DFT results

crystal  space group  case  method  remark  result
clean (110) surface of RuAl  -  O atom (bonded to S, and to Al of the surface) of intact adsorbed SO2, at a coverage of 1.00/nm²  RPBE ΔSCF on r2SCAN+rVV10 geometries  its lab check passed, but had no case like this  binding energy E_b of the oxygen 1s level with respect to the Fermi energy after calibration to one experimental line 530.20 eV
anatase cell of 16 TiO2 units in which barium replaces 1 of the titanium atoms and 1 oxygen atom is missing  -  stress-free P1 cell, most stable atomic arrangement found, axes from the ideal anatase lattice (a ≤ b), evaluated for a single domain at 0 K with strain clamped  r2SCAN+rVV10 with PBEsol's Born charges and ε∞  this method missed its lab check; the anatase cell is partly reconstructed; functionals disagree on whether it's polar; the cell is polar, so this may be a frozen ferroelectric's response  lowest principal static dielectric constant 25.8; median eigenvalue of the static permittivity tensor ε_s 50.3; maximum static dielectric eigenvalue ε_max 75.0
alpha-quartz SiO2  P3221  As on Si's site next to interstitial F, charge -1, spin 1/2, about C1 symmetry, nucleus: F with 1 As at 1.84 Å, part of the defect, 1.84 Å from the atom with the most spin  DD-PBE0 on HSE06 geometries  this charge is never the stable one  isotropic ¹⁹F hyperfine coupling constant 324 MHz; anisotropic ¹⁹F hyperfine constant b (A∥ = a + 2b) 163 MHz; atomic spin population (Voronoi partitioning) 0.083 electrons
the gas-phase reaction Sn(CF3)4 → Sn(CF3)3 + CF3  -  -  ωB97M(2)//PBE0-D3(BJ)  -  ΔH_diss(298 K) of the bond 259.4 kJ mol⁻¹
BaZn5  Cmcm, no. 63  DFT structure at the r2SCAN level, a axis longest and c shortest  r2SCAN + Boltzmann transport with a constant mean free path  not checked against measurements  orbital MR (B ⊥ I, Bλ = 100 T nm, three-axis average) 3.9 %; orbital MR (B ⊥ I, Bλ = 1000 T nm, three-axis average) 76 %; relative resistivity change from orbital motion in a longitudinal magnetic field, averaged over three axes at Bℓ = 100 T nm 1.4 %; relative resistivity change from orbital motion in a longitudinal magnetic field, averaged over three axes at Bℓ = 1000 T nm 23 %
amorphous In-Ga-O (In:Ga = 1:1) containing one interstitial H2 molecule  -  E_F = E_CBM, with respect to H2(g)  HSE06 (relaxed in HSE06)  a learned potential made the glass; not checked against measurements  spread (1σ) in formation energy over sites adjacent to voids for H2 that stays intact at charge 0 0.18 eV
metathesis reaction ScCl3 + AlH(CH3)2 → ScHCl2 + Al(CH3)2Cl in the gas phase  -  -  CCSD(T)//ωB97X-D3(BJ)  not checked against measurements  reaction enthalpy ΔH_r (298 K) 51.4 kJ mol⁻¹
the reaction CH3C(O)NC* → CH3CO* + CN* on Rh(111)  -  -  harmonic transition-state theory on optB88-vdW//rev-vdW-DF2  the same calculation in rev-vdW-DF2 missed its lab check on barriers  log10 of the rate constant of the forward reaction in s⁻¹ at 200 °C 1.8; log10 of the rate constant of the forward reaction in s⁻¹ at 300 °C 3.6; log10 of the rate constant of the forward reaction in s⁻¹ at 400 °C 4.9; log10 of the reverse rate coefficient in s⁻¹ per surface site at 300 °C, for unit coverages of the reacting species 5.2
baddeleyite-type HfO2  -  oxygen self-interstitial (O(i)), spin-polarized, total moment 1 μB at charge state +1 and 0 μB at charge state 0  DD-r2SCAN  -  (+/0) donor level above the valence band 1.33 eV; (+/0) donor level below the conduction band 5.25 eV
decomposition of adsorbed CH2CNC to adsorbed CH2C and adsorbed CN on the Ru(0001) surface  -  -  r2SCAN+rVV10//rev-vdW-DF2  the same calculation in rev-vdW-DF2 missed its lab check  barrier height from the adsorbed reactant to the transition state 0.46 eV
a free-standing (001) film of 6 cation layers cut from tetragonal (P42/nmc) ZrO2  -  indexed on a 3.6 × 3.6 × 5.2 Å cell, with 2 HF taken up on each face per 26 Å² cell  HSE06 on r2SCAN+rVV10 geometries  this method missed its lab check; it may have no barrier to the lower form; sensitive to the arrangement of H; only metastable; the k-mesh can miss a band edge  average bulk-referenced IP of the two surfaces 8.84 eV
hexagonal La2O3  -  vacancy-hydrogen pair (v(La)–H(i)), charge -2, atom: O with 3 La at 2.29 to 2.33 Å, 2.5 Å from the defect  PBEsol ΔSCF on r2SCAN geometries  such values missed their lab check  O 1s binding energy shift with respect to the corresponding site in the pristine bulk -0.61 eV; O 1s core-level binding energy shift relative to the average over O sites in the perfect crystal -0.48 eV